{"formula": "Ba₂CuAu", "sg": "R3m, No. 160", "xc": "r2SCAN+rVV10", "bulk modulus K [GPa]": 20}
{"formula": "TaNiIrZn", "sg": "F-43m, No. 216", "xc": "r²SCAN", "mean atoms-in-molecules (AIM) basin volume for Ta [Å³]": 12.7, "mean atoms-in-molecules (AIM) basin volume for Ni [Å³]": 12.4, "mean atoms-in-molecules (AIM) basin volume for Ir [Å³]": 20.3, "mean atoms-in-molecules (AIM) basin volume for Zn [Å³]": 11.0}